* CrB-type YGe, (110) surface plane, d_slab = 7.9 Å: mBEEF density of states N(E) averaged over approximately EF ± 0.2 eV 0.809 states/eV per atom
* Bi2AsS (R-3m), (11-20) surface, 6.0 Å film: r²SCAN+SOC (remark: doubtful) density of states N(E) averaged over approximately EF ± 0.2 eV 0.393 states/eV per atom
* LaNi2SnP (P4/nmm, #129), (100) surface plane, d_slab = 6.4 Å: vdW-DF-cx density of states N(E) averaged over approximately EF ± 0.2 eV 0.607 states/eV per atom
* Co2ZnSn4 (R-3m, #166), (10-11) surface plane, d_slab = 7.2 Å: DFT (PBEsol) density of states N(E) averaged over approximately EF ± 0.2 eV 0.729 states/eV per atom
* PdAg2 (Pnma), (001) surface, 4.5 Å film: hybrid DFT (HSE06) (remark: doubtful) density of states N(E) averaged over approximately EF ± 0.2 eV 0.281 states/eV per atom
* CaIrGaAl (R3m, #160), (11-20) surface plane, d_slab = 4.3 Å: r²SCAN+SOC density of states N(E) averaged over approximately EF ± 0.2 eV 0.520 states/eV per atom
* BaLa3 (P4/mmm, #123): DFT (r2SCAN) density of states N(E) averaged over approximately EF ± 0.2 eV 1.541 states/eV per atom, average Fermi velocity 2.909 10⁵ m/s
* Sr2RhCuO6, (100)-oriented slab, around 10 angstroms thick, outermost oxygen swapped out for nitrogen: DFT (PBEsol) density of states N(E) averaged over approximately EF ± 0.2 eV 0.387 states/eV per atom, spin polarisation in the vicinity of the Fermi level -15.97 %, maximum atom-resolved spin moment 1.205 μ_B
* Fe2HfSi2 (Pbcm, #57), (010) surface plane, d_slab = 3.5 Å: TM (remark: doubtful) density of states N(E) averaged over approximately EF ± 0.2 eV 0.713 states/eV per atom, spin polarisation in the vicinity of the Fermi level -7.58 %, maximum atom-resolved spin moment 1.762 μ_B
* La5ScZn4, (110) film, about 8 Å thick, with Cd for the outermost Zn: vdW-DF-C09 density of states N(E) averaged over approximately EF ± 0.2 eV 1.142 states/eV per atom
* FeCo4Ni (P3m1, #156), (11-20) surface plane, d_slab = 7.4 Å: hybrid DFT (HSE06) (remark: doubtful: the cells may differ in a second way, such as a distortion that only some of them made, so their differences needn't come from the stated change) density of states N(E) averaged over approximately EF ± 0.2 eV 0.209 states/eV per atom, spin polarisation in the vicinity of the Fermi level 14.36 %
* Sr2CuSi (R3m, #160), (11-20) surface plane, d_slab = 8.3 Å: r²SCAN+SOC density of states N(E) averaged over approximately EF ± 0.2 eV 0.666 states/eV per atom
* MgTi4N5 (Immm, #71), (010) surface plane, d_slab = 8.4 Å: hybrid DFT (HSE06) density of states N(E) averaged over approximately EF ± 0.2 eV 0.233 states/eV per atom
* TaPtS2Se2 (Cm, #8), 2D form, N = 2 layers: r²SCAN+D3(BJ) density of states N(E) averaged over approximately EF ± 0.2 eV 0.591 states/eV per atom
* Sr6Rh2Ag (P-31m, #162), (11-20) surface plane, d_slab = 14.7 Å: DFT (PBEsol) density of states N(E) averaged over approximately EF ± 0.2 eV 0.727 states/eV per atom
* Nb2Mo (I4/mmm, #139), (001) surface plane, d_slab = 19.4 Å: DFT (PBEsol) density of states N(E) averaged over approximately EF ± 0.2 eV 1.018 states/eV per atom
* Mg8La, (110)-oriented slab, ~14 Å thick ({100} of the parent cubic lattice), outermost Mg replaced by In: hybrid DFT (HSE06) density of states N(E) averaged over approximately EF ± 0.2 eV 0.473 states/eV per atom
* Sc4SnBiN2 (P-6m2, #187): DFT (LDA) density of states N(E) averaged over approximately EF ± 0.2 eV 0.458 states/eV per atom
* BaNiSn (P213), (001) surface, 10.3 Å film: DFT (r2SCAN) density of states N(E) averaged over approximately EF ± 0.2 eV 0.576 states/eV per atom
* AgIn8 (I4/mmm, #139), (100) surface plane, d_slab = 14.7 Å: DFT (LDA) (remark: doubtful) density of states N(E) averaged over approximately EF ± 0.2 eV 0.428 states/eV per atom
* AgS2 (Pa-3, #205), (001) surface plane, d_slab = 12.2 Å: vdW-DF-cx density of states N(E) averaged over approximately EF ± 0.2 eV 0.507 states/eV per atom
* ZrTiCu (P4/nmm, #129), (100) surface plane, d_slab = 4.6 Å: hybrid DFT (HSE06) density of states N(E) averaged over approximately EF ± 0.2 eV 0.926 states/eV per atom
* V5Ir4Pt (P4/mmm), (110) surface, 7.7 Å film: vdW-DF3-opt1 density of states N(E) averaged over approximately EF ± 0.2 eV 1.304 states/eV per atom
* NiCu4Al5 (P4/mmm), (101) surface, 11.6 Å film: hybrid DFT (HSE06) density of states N(E) averaged over approximately EF ± 0.2 eV 0.214 states/eV per atom